La₃Pt₄Zn₃Cd (Cm, #8) by DFT (r2SCAN) -> density of electronic states g(E) within roughly 0.4 eV on either side of the Fermi level 0.495 states/eV per atom, enthalpy of mixing ΔH_mix from the Immm end members La₃Pt₄Zn₄ and La₃Pt₄Cd₄ 3.396 meV/atom
Mn₂CuGe (P4/mmm, #123), neutral vacancy on the Ge sublattice (V_Ge), 32 atoms per supercell by DFT-PBEsol -> density of electronic states g(E) within roughly 0.4 eV on either side of the Fermi level 0.774 states/eV per atom, spin polarization near the Fermi level -13.29 %, largest single-site spin moment (m_max) 2.717 Bohr magnetons
ZrNb₄CrC₆ (P2/m, #10) by r2SCAN+rVV10 (remark: not the ground state) -> density of electronic states g(E) within roughly 0.4 eV on either side of the Fermi level 0.317 states/eV per atom, spin polarization near the Fermi level 12.19 %, largest single-site spin moment (m_max) 2.424 Bohr magnetons
UNi₂As₂ (Cmme, #67) by vdW-DF2 -> density of electronic states g(E) within roughly 0.4 eV on either side of the Fermi level 1.190 states/eV per atom, spin polarization near the Fermi level 59.40 %, largest single-site spin moment (m_max) 2.138 Bohr magnetons
Mn₂PtCu (F222, #22) by HISS (remark: not the ground state) -> density of electronic states g(E) within roughly 0.4 eV on either side of the Fermi level 0.245 states/eV per atom, spin polarization near the Fermi level -10.16 %, largest single-site spin moment (m_max) 4.483 Bohr magnetons
Pd (Fm-3m), Ta substituting for Pd, 6.25% Ta by r2SCAN+D3(BJ)-ATM -> density of electronic states g(E) within roughly 0.4 eV on either side of the Fermi level 1.151 states/eV per atom
Ta4Os3Ru (C2) by DFT-PBEsol -> density of electronic states g(E) within roughly 0.4 eV on either side of the Fermi level 0.666 states/eV per atom, enthalpy of mixing ΔH_mix from the Imma end members TaRu and TaOs -4.504 meV/atom
AgAl5 (P3m1), Cu substituting for Ag (site 2 of 2), 1 in 8 by DFT-PBEsol -> density of electronic states g(E) within roughly 0.4 eV on either side of the Fermi level 0.375 states/eV per atom
Cd₂SnSiAs₄ (I4̄2m, #121), neutral interstitial Cu (Cuᵢ), 32 atoms per supercell by r2SCAN+D3(BJ)-ATM -> density of electronic states g(E) within roughly 0.4 eV on either side of the Fermi level 0.131 states/eV per atom
Sc₁₀Ga₃As₃ (P6̄2m, #189), Ti replacing Sc (Ti_Sc) (next to 3 As, 3 Ga and 2 Sc), 5% Ti doping by hybrid DFT (HSE06) (remark: doubtful: the average over energy may be far from the value at the Fermi level itself, and can even change the other way) -> density of electronic states g(E) within roughly 0.4 eV on either side of the Fermi level 0.463 states/eV per atom
Zr₆RhSb₂ (P31m, #157) by vdW-DF3-opt1 -> density of electronic states g(E) within roughly 0.4 eV on either side of the Fermi level 0.846 states/eV per atom
Ni₆In₂C (Fm3̄m, #225), neutral vacancy on the In sublattice (V_In), 36 atoms per supercell by HISS -> density of electronic states g(E) within roughly 0.4 eV on either side of the Fermi level 0.323 states/eV per atom
Li₂ScMnS₄ (P2/m, #10) by hybrid DFT (HSE06) -> density of electronic states g(E) within roughly 0.4 eV on either side of the Fermi level 0.082 states/eV per atom, spin polarization near the Fermi level 98.68 %, largest single-site spin moment (m_max) 4.011 Bohr magnetons
Ti₃Nb₃Ir₂ (R32, #155), neutral antisite Nb on the Ir sublattice (Nb_Ir), 32 atoms per supercell by hybrid DFT (HSE06) -> density of electronic states g(E) within roughly 0.4 eV on either side of the Fermi level 0.692 states/eV per atom
La₃ZnN (R3̄c, #167) by SG4 -> density of electronic states g(E) within roughly 0.4 eV on either side of the Fermi level 0.723 states/eV per atom
Y₈As₃PS₃ (R3̄m, #166) by DFT (LDA) -> density of electronic states g(E) within roughly 0.4 eV on either side of the Fermi level 0.377 states/eV per atom
Mn₂CoSn (F4̄3m, #216), Fe replacing Sn (Fe_Sn), 12.5% Fe doping by DFT-PBEsol (remark: doubtful) -> density of electronic states g(E) within roughly 0.4 eV on either side of the Fermi level 0.897 states/eV per atom, spin polarization near the Fermi level 38.18 %, cell spin magnetic moment 27.99 Bohr magnetons, largest single-site spin moment (m_max) 3.375 Bohr magnetons
Ca₂PdCuP₂ (P6̄m2, #187) by r2SCAN+rVV10 (remark: doubtful) -> density of electronic states g(E) within roughly 0.4 eV on either side of the Fermi level 0.241 states/eV per atom
Zr₄TiN₅ (R3̄m, #166) by DFT (r2SCAN) -> density of electronic states g(E) within roughly 0.4 eV on either side of the Fermi level 0.348 states/eV per atom
Co₃PtNi₃ (P6₃/m, #176) by hybrid DFT (HSE06) -> density of electronic states g(E) within roughly 0.4 eV on either side of the Fermi level 0.373 states/eV per atom, spin polarization near the Fermi level -39.27 %, largest single-site spin moment (m_max) 2.235 Bohr magnetons
ScRuFe₂C (P4/mmm, #123) by DFT-PBEsol -> density of electronic states g(E) within roughly 0.4 eV on either side of the Fermi level 0.986 states/eV per atom, spin polarization near the Fermi level -28.86 %, largest single-site spin moment (m_max) 0.466 Bohr magnetons
BaIn₆Al₂ (P4/mmm, #123) by hybrid DFT (HSE06) -> density of electronic states g(E) within roughly 0.4 eV on either side of the Fermi level 0.447 states/eV per atom
Y₂TeS (R3m, #160) by DFT (r2SCAN) (remark: doubtful: the average over energy may be far from the value at the Fermi level itself, and can even change the other way) -> density of electronic states g(E) within roughly 0.4 eV on either side of the Fermi level 0.293 states/eV per atom
Si₁₁C₃ (Cm, #8), Sb replacing Si (Sb_Si) (site 7 of 11), 1 out of 33 by r2SCAN+SOC -> density of electronic states g(E) within roughly 0.4 eV on either side of the Fermi level 0.141 states/eV per atom